compound, case, method, remark, E_ads of the molecule (negative = bound) [eV]
clean TiN(100) surface, "tricarbonyl(cycloheptatriene)molybdenum adsorbed on a full inhibitor layer of ethanol (bound by EtOH → C2H5O* + ½ H2; 6.7 per nm²), cell footprint 1.78 nm²", rev-vdW-DF2//r²SCAN+rVV10, not checked against measurements; its electronic state is in doubt, -0.41
"methyl-modified amorphous SiO2 (SiOCH surrogate, 2.8 Si-CH3 and 1.4 OH groups/nm²) with O-H* converted to O-WCl4* by WCl5 through HCl elimination", "H2 adsorbed, cell footprint 1.45 nm²", HSE06-D3(BJ)//r²SCAN+rVV10, not checked against measurements; one patch of a glass that a learned potential made; the reference surface relaxed to a lower form; the slab may have a lower form, -0.04
amorphous Al2O3 with 7.2 OH/nm², "trimethylindium adsorbed on a full inhibitor layer of aniline (bound by aniline + OH* → C6H6N* + H2O; 4.5 per nm²), less one molecule per cell,, cell footprint 1.11 nm²", ωB97M-V//r²SCAN+rVV10, not checked against measurements; one patch of a glass that a learned potential made; the slab has a lower form, -1.25
amorphous HfO2 with 6.7 OH per nm², "tetrakis(dimethylamido)hafnium adsorbed on a full inhibitor layer of imidazole (bound by imidazole + OH* → C3H3N2* + H2O; 3.3 per nm²), 1.19 nm² cell", HSE06-D3(BJ)//r²SCAN+rVV10, not checked against measurements; one patch of a glass that a learned potential made, -1.50
bare Cu(111), "tricarbonyl(trimethylenemethane)ruthenium adsorbed on a full inhibitor layer of p-toluidine (bound by toluidine → C7H8N* + ½ H2; 4.0 per nm²), 1.48 nm² cell", optB88-vdW//r²SCAN+rVV10, not checked against measurements, -0.56
pristine Ru(0001), "TiI4 adsorbed on a full inhibitor layer of butanethiol (bound by BuSH → C4H9S* + ½ H2; 5.7 per nm²), cell footprint 1.57 nm²", optB88-vdW//r²SCAN+rVV10, not checked against measurements, -0.90
bare W(110), "dimethylbis(methylcyclopentadienyl)hafnium adsorbed on a full inhibitor layer of bis(dimethylamino)dimethylsilane (bound by SiMe2(NMe2)2 → SiC4H12N* + C2H6N*; 1.3 per nm²), 1.48 nm² cell", r²SCAN+rVV10, not checked against measurements, -0.70
pristine Mo(110), "(1,3-cyclohexadiene)(p-cymene)ruthenium adsorbed, cell footprint 1.12 nm²", optB88-vdW//r²SCAN+rVV10, not checked against measurements; crowded by its periodic images; the adsorbed molecule has a nearly broken bond, -4.78
β-phase Si3N4 (0001) facet with areal densities [Si-H] = 6.0 nm⁻² and [NH] = 6.0 nm⁻², "MoCl5 adsorbed, cell footprint 1.50 nm²", optB88-vdW//r²SCAN+rVV10, not checked against measurements; includes a rearrangement of the surface; the adsorbed molecule has a nearly broken bond, -0.54